First-principles data

intermediate in the aqueous oxidation of the Ge-H bond of Ge(GeH3)F2-H (a cluster model of germanium) by HO2⁻, 3 further explicit waters, etchant at 1 mol/L, multistep oxidation; at this point: adduct; ωB97M-V/SMD//B3LYP-D4; Ge-H Wiberg bond order (bond to the leaving group) 0.91; intrinsic atomic orbital charge on the central Ge 1.06 e; intrinsic atomic orbital charge on the leaving H -0.10 e; Ge-O Wiberg bond order (new bond) 0.63
amorphous InGaZnO4 quenched at 270 K/ps, In atom (bonded to 5 O; 3.80 Å from the defect) at an O vacancy holding one H (charge -1; as H on metal; the missing O was bonded to 1 In, 1 Ga and 2 Zn; nearest metals Ga at 1.9 Å, In at 2.2 Å, Zn at 2.2 Å, Zn at 2.7 Å and Zn at 3.6 Å); r2SCAN (remark: such values missed their lab check, which had only other elements; a learned potential made the glass; it may ionize in a larger cell; metals trap two of the electrons, and in HSE06 such forms are almost never as stable as charge +1); quadrupole coupling C_Q of ¹¹⁵In 165 MHz; field-gradient asymmetry η 0.16
Ir2ZnB2 [I4/mmm], r2SCAN structure; r2SCAN+SOC; ballistic conductance per area (across the (001) plane) 0.0751 ×10¹⁵ S/m²; ballistic conductance per area (across the (100) plane) 0.200 ×10¹⁵ S/m²; ballistic conductance per area (across the (110) plane) 0.207 ×10¹⁵ S/m²; ballistic conductance per area (across the (101) plane) 0.195 ×10¹⁵ S/m²; ballistic conductance per area (across the (111) plane) 0.205 ×10¹⁵ S/m²
bare Ru(0001) surface, reaction RuO4 → RuO4* (between the inhibitors) at a full inhibitor layer of hexafluoroacetylacetone (enol) (bound by Hhfac → C5HO2F6* + ½ H2; 2.5 per nm²), in-plane cell area 1.57 nm²; optB88-vdW//r2SCAN+rVV10 (remark: not checked against measurements; the top may be a constrained point on the way into the layer); transition-state energy (relative to the separated reactants) 0.15 eV; activation barrier (from the adsorbed state) 0.54 eV
hydroxyl-covered monoclinic HfO2(-111) with OH densities of 2.3 nm⁻² (terminal) and 2.3 nm⁻² (bridging), Si atom (bonded to 4 F, and to 2 O of the surface) of intact adsorbed SiF4, surface concentration Γ = 0.76 nm⁻²; r2SCAN ΔSCF on r2SCAN+rVV10 geometries (remark: not checked against measurements); core-level Si 2p3/2 binding-energy shift (relative to Si bonded to 4 F in gaseous SiF4) -3.43 eV; initial-state part of the Si 2p3/2 shift (relative to Si bonded to 4 F in gaseous SiF4) -1.16 eV; final-state (screening) part of the Si 2p3/2 shift (relative to Si bonded to 4 F in gaseous SiF4) -2.27 eV
wurtzite GaN [P63mc, hexagonal], indium–vacancy pair moving on the gallium sublattice, path: the lowest for long-range travel within one plane, charge -3; PBEsol (remark: not checked against measurements); migration barrier 1.95 eV
F on O's site in amorphous Ga2O3; HSE06 (remark: a learned potential made the glass; not checked against measurements); standard deviation over sites of the transition level (+1/-1) 0.21 eV
Si3Ge (P-4m2) doped with 2.5×10²⁰ cm⁻³ phosphorus (2.08% of the Ge sites), ordered alloy, neutral dopants in a periodic supercell, undoped r2SCAN lattice parameters, without SOC; r2SCAN (remark: the same calculation in HSE06 missed its lab check); optical effective mass along c (undoped host with as many electrons in rigid bands) 0.328 m_e; optical effective mass perpendicular to c (undoped host with as many electrons in rigid bands) 0.521 m_e
cleavage of the Ge–O bond by NH3 in water for the Ge(OH)3-OSiH3 cluster model of oxidized SiGe, 3 additional explicit water molecules, 1 M etchant, associative mechanism; r2SCAN-D4/SMD//B3LYP-D4 (remark: this method missed its lab check); Gibbs energy of the reactant complex relative to the separated reactants (25 °C) 15.0 kJ/mol; Gibbs energy of the first transition state relative to the separated reactants (Ge-N forms, 25 °C) 34.3 kJ/mol; Gibbs energy of the first intermediate relative to the separated reactants (adduct, 25 °C) 4.4 kJ/mol; Gibbs energy of the second transition state relative to the separated reactants (Ge-O forms, 25 °C) 26.0 kJ/mol; Gibbs energy of the second intermediate relative to the separated reactants (adduct, 25 °C) 21.4 kJ/mol; Gibbs energy of the third transition state relative to the separated reactants (2 H transfers, 25 °C) 47.6 kJ/mol
the reaction Mo((CH3)3CN)2(N(CH3)2)2(g) → Mo(s) + 2 CH3C(CH2)CH3(g) + 4 HCN(g) + 5 H2(g); RPBE//rev-vdW-DF2 (remark: this method missed its lab check, putting depositions too far uphill); electronic reaction energy 7.17 eV; reaction free energy with each gas at 1 bar (200 °C) -1.15 eV; reaction free energy with each gas at 1 bar (300 °C) -2.58 eV; reaction free energy with each gas at 1 bar (400 °C) -4.02 eV
wurtzite AlN(0001) slab between two NiSi2(110) contacts held at equal potential, 8 cation planes thick, fluorite-type NiSi2 strained to fit the film, abrupt single-domain model, at the interface that the polarization points away from; r2SCAN+rVV10 (remark: not checked against measurements; an electrode reconstructed); areal density of contacts from the film's N to the electrode's Si 9.6 per nm²; shortest length of contacts from the film's N to the electrode's Si 1.83 Å; mean length of contacts from the film's N to the electrode's Si 1.87 Å; areal density of contacts from the film's N to the electrode's Ni 2.4 per nm²; shortest length of contacts from the film's N to the electrode's Ni 2.01 Å; mean length of contacts from the film's N to the electrode's Ni 2.01 Å
gas-phase reaction e + NiHCl → NiH + Cl⁺ + 2e; ωB97M-V//ωB97X-D3(BJ) (remark: not checked against measurements); thermochemical threshold energy at 0 K 16.37 eV
AlCl3 adsorbed on α-quartz SiO2(0001) with 9.7 F per nm², coverage 0.70 per nm², intact; r2SCAN+rVV10 (remark: not checked against measurements); adsorption energy (against half a free Al2Cl6 molecule) 0.02 eV
SrNiGe2 [Cmcm, orthorhombic], at the r2SCAN equilibrium geometry, lattice constants ordered c < a < b; PBEsol; ballistic conductance per area (across the (111) plane) 0.626 ×10¹⁵ S/m²
amorphous In-Ga-Zn oxide (In:Ga:Zn = 3:2:1), O atom (bonded to 1 In, 1 Ga and 1 Zn at 1.85 to 2.09 Å), defect-free, quenched sample 2; r2SCAN with semicore states (remark: such values missed their lab check; a learned potential made the glass); quadrupole coupling C_Q of ¹⁷O 5.56 MHz
the reaction C2H5* + O* → CH3CH* + OH* on Rh(211); harmonic transition-state theory on rev-vdW-DF2 (remark: this method missed its lab check on barriers); log10 of the forward rate constant in s⁻¹ (200 °C, per site at unit coverages) 1.5; log10 of the forward rate constant in s⁻¹ (300 °C, per site at unit coverages) 3.4; log10 of the forward rate constant in s⁻¹ (400 °C, per site at unit coverages) 4.7; log10 of the backward rate constant in s⁻¹ (300 °C, per site at unit coverages) 0.6
perovskite phase of NaTaO3, 0% biaxial strain in the (001) film plane, Pnma symmetry; r2SCAN+rVV10 (remark: not checked against measurements); theoretical band gap 3.3 eV
pristine (001) facet of C54-type TiSi2, Cl atom (in Cl4Ta; bonded to Ta) of reacted TaCl5 (split into Cl4Ta (on Si and Ti) and Cl (on Ti)), surface concentration Γ = 0.64 nm⁻²; r2SCAN ΔSCF on r2SCAN+rVV10 geometries (remark: not checked against measurements; the thin slab distorts; the surface is metastable, as it has a lower form; other products may be lower); core-level Cl 2p3/2 binding-energy shift (relative to Cl bonded to Ta in gaseous TaCl5, the mean over its unlike such atoms, after adding the adsorbate-free surface's work function) -3.41 eV; initial-state part of the Cl 2p3/2 shift (relative to Cl bonded to Ta in gaseous TaCl5, the mean over its unlike such atoms, after adding the adsorbate-free surface's work function) -1.22 eV; final-state (screening) part of the Cl 2p3/2 shift (relative to Cl bonded to Ta in gaseous TaCl5, the mean over its unlike such atoms, after adding the adsorbate-free surface's work function) -2.19 eV
two-atom system of uncharged Br and Kr in free space, lowest potential curve found, separated-atom asymptote set to zero; scalar-relativistic LDA (remark: not checked against measurements); interaction energy (0.3 Å apart) 8077.2 eV; interaction energy (0.35 Å apart) 5455.3 eV; interaction energy (0.4 Å apart) 3792.6 eV; interaction energy (0.45 Å apart) 2707.7 eV; interaction energy (0.5 Å apart) 2003.7 eV; interaction energy (0.6 Å apart) 1115.5 eV
InP (F-43m) with Si on 3.7% of the P sites (7.3×10²⁰ cm⁻³), periodic array of neutral dopants, at the undoped r2SCAN+rVV10 lattice, no spin-orbit coupling; LAK on r2SCAN geometries (remark: not checked against measurements); Fermi level below the valence band edge 0.178 eV; Fermi level below the conduction band edge 1.649 eV
bare Ru(0001) vs. monoclinic ZrO2(-111) hydroxylated to 4.5 nm⁻² bridging OH, initial uptake of tricarbonyl(trimethylenemethane)ruthenium after the inhibitor butylphosphonic acid (100 Pa; a full layer wherever it stays), partial pressure of the precursor: 10 Pa; transition-state theory on rev-vdW-DF2//r2SCAN+rVV10 (no better than guessing on published processes) (remark: this method missed its lab check on sticking probabilities; first steps on ideal surfaces, not a film's selectivity; this approach missed its lab check on selectivity; uptake on Ru(0001) is rough; uptake on ZrO2 is rough); log10 of the uptake rate on Ru(0001) over that on ZrO2 (150 °C) -42.5; log10 of the uptake rate on Ru(0001) over that on ZrO2 (250 °C) -34.7
quartz-type GeO2, complex of a vacant oxygen site and a nitrogen-for-oxygen substitution, at the global minimum of its migration energy profile; PBEsol (remark: a rival form or path lies close; depends on the cell's size; not checked against measurements); relaxation volume (charge -1, Fermi level at the valence band top) -12.0 Å³; relaxation volume (charge -1, Fermi level at the conduction band bottom) -17.0 Å³
amorphous Ta2O5 with 4.7 OH per 100 Å² of surface, reaction O-H* + HfCl4 → O-HfCl3* + HCl at a full inhibitor layer of acetylacetone (enol) (bound by Hacac + OH* → C5H7O2* + H2O; 3.1 per nm²), 1.27 nm² slab cell, gas phase at 10 Pa; transition-state theory on HSE06-D3(BJ)//r2SCAN+rVV10 (remark: not checked against measurements; one patch of a glass that a learned potential made; the slab has a lower form; with estimated vibrations); log10 of the net rate per site in s⁻¹, ignoring competing reactions (150 °C) 4.0; log10 of the net rate per site in s⁻¹, ignoring competing reactions (250 °C) 4.1; log10 of the net rate per site in s⁻¹, ignoring competing reactions (350 °C) 4.1
BaCuBi [P63/mmc, hexagonal], r2SCAN-relaxed structure; r2SCAN+SOC + Boltzmann transport with a constant relaxation time (remark: the same calculation in r2SCAN missed its lab check on Hall coefficients for a constant mean free path; without dispersion, so weakly bound layers or chains may lie too far apart; its Fermi surface is small, so slight doping could change this greatly; it has a gap, or nearly one, in some functional, so may be no metal; so anisotropic that a polycrystal's value can lie far from the mean); ordinary weak-field Hall coefficient at 295 K (negative if electron-like) (field along a) 267 ×10⁻¹⁰ m³/C; ordinary weak-field Hall coefficient at 295 K (negative if electron-like) (field along c) 565 ×10⁻¹⁰ m³/C; ordinary weak-field Hall coefficient at 295 K (negative if electron-like) (averaged over directions) 366 ×10⁻¹⁰ m³/C
the gas-phase dissociation RhO → Rh + O; r2SCAN-D4//ωB97X-D3(BJ) (remark: not checked against measurements; a ground state's spin is unsure; an atom's spin-orbit lowering may be too small); bond dissociation energy at 0 K 4.41 eV
gaseous AlH(N(CH3)2)2, 10 Pa in N2 carrier gas at 100 Pa; unimolecular rate theory on ωB97M-V//PBE0-D3(BJ) (remark: this method missed its lab check on main-group rates); log10 of the total one-step unimolecular decomposition rate in s⁻¹ (100 °C) -12.0; log10 of the total one-step unimolecular decomposition rate in s⁻¹ (200 °C) -6.6; log10 of the total one-step unimolecular decomposition rate in s⁻¹ (300 °C) -3.1; log10 of the total one-step unimolecular decomposition rate in s⁻¹ (400 °C) -0.7; temperature at which the total one-step unimolecular decomposition rate reaches 0.01 s⁻¹ 340 °C
inverse spinel Zn2SnO4 [P4122, tetragonal], indium-for-zinc substitution, at the 4a Wyckoff position, CN = 6 (O), d_avg = 2.13 Å, Δμi = 0 for all exchanged species, referenced to the pure elements; HSE06 (remark: not checked against measurements); formation energy with Fermi level in mid gap -0.81 eV; most stable charge with Fermi level in mid gap 1 e; formation energy with Fermi level at valence band top (charge +1) -2.48 eV
HfCl4 adsorbed on fluorinated MgO(111), with 13.1 bridging F per nm², adsorbed as the whole molecule, 1.09 per square nanometre; r2SCAN+rVV10 (remark: not checked against measurements); adsorption energy (negative if bound) -0.38 eV
amorphous In-Ga mixed oxide with a molar In-to-Ga ratio of 1:1, O atom (bonded to 1 In and 2 Ga; 2.82 Å from the defect) at an O vacancy (charge 0; the missing O was bonded to 3 In and 1 Ga; nearest metals Ga at 1.7 Å, In at 2.0 Å, In at 2.5 Å, In at 2.7 Å and In at 3.2 Å); r2SCAN (remark: such values missed their lab check; a learned potential made the glass; it may ionize in a larger cell); quadrupole coupling C_Q of ¹⁷O 3.91 MHz; field-gradient asymmetry η 0.44
gas-phase dissociative ionization e⁻ + Pt(CO)2(CNMe) → Pt(CO)2 + CNMe⁺ + 2 e⁻, CNMe: methyl isocyanide; B2GP-PLYP-D3(BJ)//ωB97X-D3(BJ) (remark: not checked against measurements); thermochemical threshold energy at 0 K 12.53 eV
bare amorphous Al2O3, reaction AlCl3* + pyridine(g) → AlCl3(py)* (py = pyridine) at a top Al atom (originally bonded to 3 O), 1.11 nm² cell; r2SCAN+rVV10 (remark: not checked against measurements; a state may be metastable; one patch of a glass that a learned potential made); reaction energy of the ligand's uptake -1.28 eV
TiAl3 [I4/mmm, tetragonal], indium-for-aluminum substitution, most favorable crystallographically distinct site; PBEsol on r2SCAN geometries (remark: not checked against measurements); solution energy (against bulk In and bulk Al) 0.65 eV